DFT results

The cadmium-sulfur pair (Cd_Ga–S_N) in alpha-gallium nitride (charge +1, spin 1/2, about C1 symmetry, nucleus: Ga with 4 N at 1.93 to 1.95 Å, 1.95 Å from the atom with the most spin, the lower in isotropic coupling's size of 2 such) was studied in HSE06 hybrid DFT (remark: the isotropic part lacks core polarization), where its gallium-69 contact hyperfine constant equals -82.3 MHz and its axial hyperfine coupling constant b of ⁶⁹Ga (with A∥ = a + 2b) equals 1.84 MHz.
ruthenium (Fm3̄m, no. 225) (sheared along [112̄] on the (111) plane with hydrostatic pressure held at 8 GPa, remaining stresses relaxed, stress and strain referenced to the hydrostatically compressed crystal) was studied in r2SCAN meta-GGA (remark: past the first instability in r2SCAN), where its length of the most stretched Ru–Ru bond at 10.5% shear strain equals 2.789 angstrom, its length of the most stretched Ru–Ru bond at 14% shear strain equals 2.840 angstrom, its length of the most stretched Ru–Ru bond at 17.5% shear strain equals 2.893 angstrom, its length of the most stretched Ru–Ru bond at 21% shear strain equals 2.948 angstrom and its length of the most stretched Ru–Ru bond at 24.5% shear strain equals 3.004 angstrom.
Within r2SCAN meta-GGA, silver replacing indium in cubic indium oxide (In site with 6 O ligands, mean bond length 2.18 Å, net spin moment 0 μB when the charge is +2 and 1 μB when it is +1) (remark: the host itself traps this carrier about as well; this method missed its lab check) is found to have a (+/2+) CTL above the VBM of 0.07 eV and a (+/2+) CTL below the CBM of 1.60 eV.
Within r2SCAN+rVV10//rev-vdW-DF2, CHCHCHCHCCH* → CHCCHCHCHC* + H* on Cu(111) (remark: not checked against measurements) is found to have a reaction energy for separately adsorbed reactants and products of 0.03 eV.
a Si DB backed by three Si atoms near the Si(001)/HfO₂ interface (0.7 Å into the Si from interface 2, the lower (001) face of Si against HfO2, total charge 0, reaction: Si• + HF → Si-F + H) was studied in HSE06 hybrid DFT (remark: one path at one site in one model; a carrier stays in the bands, so the reacting atoms have another charge; not checked against measurements), where its energy of the separated products relative to the separated reactants equals -0.08 eV.
Within r2SCAN meta-GGA, a Zn atom (bonded to 4 O and 1 H; to 4 O without the defect; 1.72 Å from the defect) at interstitial H (charge -1; as H on metal; nearest metals Zn at 1.7 Å, Zn at 1.7 Å, Ga at 2.6 Å, Ga at 3.0 Å and Zn at 3.6 Å) in In-Ga-Zn oxide (amorphous, 1:3:2 metal atomic ratio) (remark: such values missed their lab check; a learned potential made the glass; usually not the lowest form at this charge) is found to have a ⁶⁷Zn NQCC (C_Q) of 29.8 MHz and a quadrupole asymmetry parameter η of 0.16.
Within PBEsol on r2SCAN geometries, amorphous Ta₃N₅ with one added La atom (+3 charge state, average over supercells) (remark: not checked against measurements; a learned potential made the glass; a lower path may be missing) is found to have an E_m for migration 10 Å away from the lowest-energy site of 5.85 eV.
Interstitial K in Si2N2O (Cmc21) (in the lowest form on its migration path) was studied in GGA-PBEsol (remark: not checked against measurements), where its lowest of the three principal elastic dipole components, charge +1, Fermi level pinned to the VBM (positive = lattice dilation) equals 4.7 eV, its middle principal elastic dipole moment at charge +1, Fermi level at VBM (sign convention: positive expands the crystal) equals 5.3 eV and its maximum principal elastic dipole, charge +1, E_F − E_VBM = 0 (positive for expansion) equals 10.7 eV.
Within collision-limit rate theory on r2SCAN-D4//ωB97X-D3(BJ), the gas-phase protolysis ScBr3 + CH3CH2OH → Sc(CH3CH2O)Br2 + HBr (remark: the same calculation in ωB97M-V missed its lab check on rates; no saddle was found, and the real rate may be far lower; the pair may be trapped as a complex) is found to have a log10 of an upper bound on the high-pressure-limit rate coefficient in cm³ molecule⁻¹ s⁻¹ at 100 °C of -10.9, a log10 of an upper bound on the high-pressure-limit rate coefficient in cm³ molecule⁻¹ s⁻¹ at 200 °C of -10.7, a log10 of an upper bound on the high-pressure-limit rate coefficient in cm³ molecule⁻¹ s⁻¹ at 300 °C of -10.6 and a log10 of an upper bound on the high-pressure-limit rate coefficient in cm³ molecule⁻¹ s⁻¹ at 400 °C of -10.4.
The indium-lithium pair (In_Hf–Liᵢ) in monoclinic hafnium oxide (P2₁/c, no. 14) (charge +1, spin 1/2, about C1 symmetry, nucleus: O with 3 Hf at 2.04 to 2.12 Å, 2.78 Å from the atom with the most spin) was studied in DD-PBE0 on HSE06 geometries, where its isotropic ¹⁷O HFCC equals -3.76 MHz, its anisotropic ¹⁷O hyperfine coupling constant b (A∥ = a + 2b) equals -5.25 MHz, its electric quadrupole interaction constant eQV_zz/h of O-17 equals 0.67 MHz and its net spin within the atom's Voronoi cell equals 0.029 electrons.
the aqueous oxidation of the Si-H bond of SiH(NH2)2-H (a cluster model of hydrogen-rich nitride or polysilazane) by peracetic acid (reactants plus 3 explicit H2O, etchant conc. 1 M, multistep oxidative route) was studied in B3LYP-D4/C-PCM (remark: this method missed its lab check; probably overstates the barrier, as another protonated group would leave first), where its rise in G at 25 °C evaluated between the same two points as the ωB97M-V barrier equals 36.3 kJ mol⁻¹.
Ge₂Pt₃ (Cmcm, no. 63) was studied in r2SCAN with spin–orbit coupling (remark: not checked against measurements; the lattice has imaginary phonons at 295 K in one or more functionals), where its areal ballistic conductance for transport normal to the (111) plane equals 0.639 ×10¹⁵ S/m² and its orientation-averaged ballistic conductance per unit area equals 0.541 ×10¹⁵ S/m².